DFT results

Compound, Space group, System, Functional, Remark, Result, experimental value
Li4HF3, Pm-3m, -, DFT (LDA), -, C44 59.08 GPa; isotropic Poisson ratio (VRH) 0.201; longitudinal wave speed cL in a polycrystal 8.075 km/s; shear sound speed (polycrystalline) 4.941 km/s; θD from the mean sound velocity 822.2 K, -
VSeTe, P3m1, -, PBEsol+DMFT, -, largest long-lived d-shell local moment in the paramagnetic state 0.969 μB; largest instantaneous d-electron local moment 2.080 μB; effective mass enhancement 1.963, -
Ba3Zn2O5, Immm, -, DFT-PBEsol, doubtful: the gap is so narrow that the bands may be inverted, electron effective mass m* 0.38 m_0, -
V3Fe4, I4/mmm, +2% biaxial strain in the (001) plane, DFT-PBEsol, doubtful, V/N 12 Å³/atom, -
C10H4F2O2S, Pnma, -, DD-PBE0, -, calculated electronic band gap 6.1 eV, -
HfVSeTe3, Pm, on the lattice of HfNbSeTe3, DFT-PBEsol, -, magnetization M 0.2 Bohr magnetons per atom, -
Ba3Sr3Ir3Al2Ga, Cm, +1.6% uniaxial strain along [010], r2SCAN+D3(BJ)-ATM+SOC, -, average DOS within approximately ±0.4 eV of the Fermi level 0.766 states/eV per atom, -
Cd3MgS3Se, P4/mmm, -, DFT-PBEsol, -, spectral reflectance at 589 nm 29.60 %; optical constant n at 589 nm 3.380; imaginary refractive index (589 nm) 0.148; optical constant n at 193 nm 1.619; imaginary refractive index (193 nm) 1.954, -
Sb2Se2Te, R-3m, +1% uniaxial strain along [0001], r2SCAN+D3(BJ), -, ΔE vs. the undeformed cell 0.260 meV atom⁻¹; longitudinal stress in uniaxial tension (+) or compression (−) 0.302 GPa, -
AlB2-type tantalum diboride, P6/mmm, -, DFT-PBEsol, -, density ρ 12.39 g cm⁻³; average nearest-neighbor distance 1.997 angstrom; a-axis lattice constant 3.087 angstrom; cell length c 3.290 angstrom; average Ta-site bond length (12 nearest neighbors) 2.425 angstrom, "density = 12.58 g/cm³, a = 3.098, c = 3.241 Å (AlB2 type)"
Co7Pd, Imm2, -, DFT-r2SCAN, -, magnetization M 1.6 Bohr magnetons per atom, -
ordered Cd0.25Hg0.25Zn0.5S, Pm, -, evGW@r2SCAN, -, calculated direct band gap 2.303 eV, -
ZrNiAgSi2, I-4m2, -, TM, -, formation energy from the elements -0.5 eV per atom, -
Na2Nb2Se3S, P3m1, -, DFT-PBEsol, -, V/N 19 Å³/atom, -
Ru3Cu2Al5, P2/m, -, DFT-PBEsol, -, formation energy from the elements -0.6 eV per atom, -
Hf4WIn3, P4/mmm, -, DFT-PBEsol, -, calculated electronic band gap 0.0 eV, -
orthorhombic tungstia, Pbcn, -1% biaxial strain in the (001) plane, r2SCAN+rVV10+SOC, -, calculated electronic band gap 2.0 eV, WO3 (P21/c): band gap = 2.8 eV (n-type)
C4H4Cl2, P-1, at 3 GPa, rVV10, -, V/N 11 Å³/atom, -
LiIn7, Fm-3m, -, DFT-r2SCAN, -, calculated electronic band gap 0.0 eV, -
15R-SiC, R3m, "+1.6% uniaxial strain along [1-100], other dimensions held", DFT-HSE06, -, calculated direct band gap 4.243 eV, "unstrained SiC (cubic, F-43m): smallest direct gap = 6.0 eV (300 K)"
PuIn2, Cmmm, -, DFT-HSE06, not the ground state, average DOS within approximately ±0.4 eV of the Fermi level 0.417 states/eV per atom; largest single-site spin moment (m_max) 5.003 μB, -
Sc4CoCu3, P4/mmm, -, DFT-HSE06, -, shear sound speed (polycrystalline) 2.956 km/s; θD from the mean sound velocity 379.8 K, -
AlSCl, R3m, -0.8% uniaxial strain along [11-20], HSE06+BSE, -, binding energy of the first direct exciton 0.586 eV; spectral position of the lowest-energy bright exciton 4.578 eV; onset energy of strong light absorption (abs. coeff. 10/μm) 4.504 eV; spectral reflectance at 589 nm 12.68 %; optical constant n at 589 nm 2.106, -
AuAg, P21/m, -, DFT-HSE06, -, V/N 18 Å³/atom, -
InGa5P2Sb4, P3m1, -1.5% biaxial strain in the (0001) plane, DFT-PBEsol, -, ΔE vs. the undeformed cell 5.025 meV atom⁻¹; half-trace of the in-plane stress tensor (compression negative) -1.968 GPa, -
NbSe2Cl2, -, "sheet, -1% uniaxial strain in its plane, at right angles to a shortest lattice vector", DFT (LDA), -, electron effective mass m* 1.22 m_0, -
β-cristobalite silicon(IV) oxide, I-42d, -2.4% biaxial strain in the (100) plane, non-SCC DFTB (tight binding), -, ΔE vs. the undeformed cell 5.881 meV atom⁻¹; half-trace of the in-plane stress tensor (compression negative) -2.854 GPa, -
tetragonal barium metatitanate, -, +1.2% uniaxial strain along [110], GW (G0W0@PBE), -, calculated direct band gap 3.522 eV, "unstrained BaTiO3 (tetragonal, P4mm): smallest direct gap = 3.13 eV (single crystal, 298 K, from k^2 extrapolation, optical absorption edge)"
Rh3Ni, P63/mmc, -, DFT-r2SCAN, doubtful: it includes the strain energy of another functional's geometry, formation energy from the elements 0.0 eV per atom, -
Ga2Al4AsSb5, P3m1, -, DFT-HSE06, -, electron effective mass m* 0.11 m_0, -
Ag2CdHfSSe3, Amm2, -, DFT-r2SCAN, -, formation energy from the elements -0.7 eV per atom, -
Y2Co5P2, P4/mmm, +1.5% biaxial strain in the (001) plane, DFT-PBEsol, -, a-axis lattice constant 3.893 angstrom; cell length c 8.165 angstrom; density ρ 7.171 g cm⁻³; average nearest-neighbor distance 2.358 angstrom; shortest P nearest-neighbour distance 2.144 angstrom; longest P–X distance (X = first-shell neighbor) 2.144 angstrom, -